First-principles data

[LDA] CdZn₂BeSe₄ (#111): conduction-band effective mass = 0.11 m_0
[PBEsol+D3] GaAg₂BTeSe₃ (#1): conduction-band effective mass = 0.13 m_0
[r2SCAN] CaLi₂I₄ (#65): conduction-band effective mass = 0.73 m_0
[HSE06] KHSe (#160): conduction-band effective mass = 0.34 m_0
[HSE06] Li₂SiS₃ (#9): conduction-band effective mass = 0.47 m_0
[HSE06] Rb6H4IBr (C2/m): conduction-band effective mass = 0.47 m_0
[LAK] Al₃CuN₂S₂ (#115): conduction-band effective mass = 0.39 m_0
[r²SCAN+SOC] KCsH₂S₂ (#6): conduction-band effective mass = 0.41 m_0